Computed values

Within GW (G₀W₀@PBEsol), tungsten disulfide (WS2) (P6_3/mmc) (with the lattice vectors of WSe2) is found to have a calculated E_g of 1.09 eV. Measurements on unstrained WS2 (2H, P63/mmc) find a band gap of 1.35 eV (single crystal, 300 K, indirect, optical absorption).

Within DFT (LDA), scandium indium aluminum oxide (ScInAl2O6) (P-3m1) (at a pressure of 4 GPa) is found to have a calculated E_g of 3.10 eV.

Within DFT-PBEsol, InBNP (R3m) (at a pressure of 5 GPa) (remark: doubtful: the gap is so narrow that the bands may be crossed or inverted) is found to have a calculated E_g of 0.06 eV.

AlTe (R-3m) (-1.5% biaxial strain in the (0001) plane) was studied in evGW0@r2SCAN, where its calculated E_g equals 1.82 eV.